First-principles data

alpha-quartz SiO2, complex of lithium at an interstitial site and a magnesium substitutional on silicon (Li_{i}–Mg_{Si}), charge +1, spin 1, about C2 symmetry, nucleus: O with 1 Si at 1.68 Å and 1 Mg at 1.96 Å, with the most spin, mean of 2 alike | HSE (remark: the ground state is unsure) | principal component of A(¹⁷O) with the smallest absolute value: 43.0 MHz | ¹⁷O principal hyperfine coupling constant (middle by magnitude): 43.2 MHz | ¹⁷O HFC principal value A_ii (greatest in magnitude): -151 MHz | A_iso^core(¹⁷O): 54.0 MHz
baddeleyite (ZrO2), platinum substitutional on zirconium (PtZr), charge +1, spin 1/2, about C1 symmetry, nucleus: O with 1 Pt at 1.96 Å and 2 Zr at 2.06 to 2.18 Å, 2.71 Å from the atom with the most spin | HSE | principal component of A(¹⁷O) with the smallest absolute value: 0.85 MHz | ¹⁷O principal hyperfine coupling constant (middle by magnitude): 1.52 MHz | ¹⁷O HFC principal value A_ii (greatest in magnitude): -9.27 MHz | A_iso^core(¹⁷O): 2.15 MHz
alpha-Al2O3 [R-3c], complex of an yttrium substitutional on aluminum and an yttrium substitutional on aluminum (YAl–YAl), charge -1, spin 1/2, about C1 symmetry, nucleus: O with 4 Al at 1.91 to 2.06 Å, 3.05 Å from the atom with the most spin | HSE | principal component of A(¹⁷O) with the smallest absolute value: -21.3 MHz | ¹⁷O principal hyperfine coupling constant (middle by magnitude): -21.5 MHz | ¹⁷O HFC principal value A_ii (greatest in magnitude): -23.7 MHz | A_iso^core(¹⁷O): -0.05 MHz
rutile GeO2 [P4_2/mnm], iridium substitutional on germanium (IrGe), charge 0, spin 1/2, about D2h symmetry, nucleus: O with 3 Ge at 1.86 to 1.92 Å, 3.47 Å from the atom with the most spin, mean of 4 alike | HSE | principal component of A(¹⁷O) with the smallest absolute value: 0.62 MHz | ¹⁷O principal hyperfine coupling constant (middle by magnitude): 0.71 MHz | ¹⁷O HFC principal value A_ii (greatest in magnitude): 1.41 MHz | A_iso^core(¹⁷O): 0.12 MHz
MgO, complex of hydrogen at an interstitial site and a nitrogen substitutional on oxygen (H_{i}–N_{O}), charge +1, spin 1/2, about Cs symmetry, nucleus: O with 6 Mg at 2.10 to 2.16 Å and 1 H at 2.15 Å, 2.91 Å from the atom with the most spin, mean of 2 alike | HSE | principal component of A(¹⁷O) with the smallest absolute value: 1.40 MHz | ¹⁷O principal hyperfine coupling constant (middle by magnitude): 1.49 MHz | ¹⁷O HFC principal value A_ii (greatest in magnitude): -10.3 MHz | A_iso^core(¹⁷O): 3.02 MHz
β-Ga2O3 [C2/m], Be on Ga's site next to Fe on Ga's site, charge -1, spin 5/2, on the Ga site with 4 O at a mean 1.84 Å and the Ga site with 6 O at a mean 2.00 Å, about C1 symmetry, nucleus: O with 1 Be at 1.69 Å, 1 Fe at 1.91 Å and 1 Ga at 1.93 Å, 1.91 Å from the atom with the most spin | HSE | principal component of A(¹⁷O) with the smallest absolute value: -7.68 MHz | ¹⁷O principal hyperfine coupling constant (middle by magnitude): -12.5 MHz | ¹⁷O HFC principal value A_ii (greatest in magnitude): -17.7 MHz | A_iso^core(¹⁷O): 5.50 MHz
hafnon (HfSiO4), complex of a titanium substitutional on hafnium and a silicon antisite on the hafnium site (TiHf–SiHf), charge +1, spin 1/2, about C1 symmetry, nucleus: O with 2 Si at 1.65 to 1.72 Å, 2.68 Å from the atom with the most spin | HSE | principal component of A(¹⁷O) with the smallest absolute value: 1.22 MHz | ¹⁷O principal hyperfine coupling constant (middle by magnitude): 1.29 MHz | ¹⁷O HFC principal value A_ii (greatest in magnitude): -21.3 MHz | A_iso^core(¹⁷O): 5.97 MHz
monoclinic HfO2, complex of a strontium substitutional on hafnium and a nitrogen substitutional on oxygen (SrHf–NO), charge +2, spin 1/2, on the O site with 3 Hf at a mean 2.08 Å, about C1 symmetry, nucleus: O with 4 Hf at 2.09 to 2.28 Å, 2.43 Å from the atom with the most spin | HSE | principal component of A(¹⁷O) with the smallest absolute value: -8.21 MHz | ¹⁷O principal hyperfine coupling constant (middle by magnitude): -8.23 MHz | ¹⁷O HFC principal value A_ii (greatest in magnitude): -18.2 MHz | A_iso^core(¹⁷O): 2.31 MHz